transition-state theory on r²SCAN+rVV10 gives the reaction [C11H19O2]* + RuO4 → [C11H19O2]O2RuO2* at a full inhibitor layer of 2,2,6,6-tetramethyl-3,5-heptanedione (enol) (bound by Hthd + OH* → C11H19O2* + H2O; 1.4 per nm²) on a-SiO$_{2}$ slab with 4.1 surface OH per nm² (1.45 nm² supercell, gas pressure 10 Pa) (remark: not checked against measurements; one patch of a glass that a learned potential made; the product can fall back, so it assumes a further step that takes 1 s; the reference layer relaxed to a lower form; the slab has a lower form; with estimated vibrations) a log10 of the net rate per site in s⁻¹ at 150 °C, ignoring competing reactions of -1.9, a log10 of the net rate per site in s⁻¹ at 250 °C, ignoring competing reactions of -1.6 and a log10 of the net rate per site in s⁻¹ at 350 °C, ignoring competing reactions of -2.6.